{"compound": "CuPdV2", "space_group": "No. 123", "system": "silver substituting for copper, site fraction 1/8", "method": "r2SCAN", "energy of substitution [eV]": 0.92}
{"compound": "SbTe", "space_group": "P-3m1", "system": "Sn substituting for Sb (site 1 of 3), 1 in 24", "method": "rVV10", "energy of substitution [eV]": -0.35}